DFT results

When an O atom (bonded to 1 In, 1 Ga and 2 Zn; 2.84 Å from the defect) at an O vacancy holding one H (charge +1; as H on metal; the missing O was bonded to 1 In and 3 Zn; nearest metals Zn at 1.9 Å, Zn at 2.0 Å, In at 2.0 Å, Zn at 2.8 Å and Zn at 3.3 Å) in glassy InGaZnO4 is calculated with HSE06 on r2SCAN geometries (remark: such values missed their lab check; a learned potential made the glass; includes a lasting rearrangement of the glass), the quadrupole coupling C_Q of ¹⁷O is 2.48 MHz.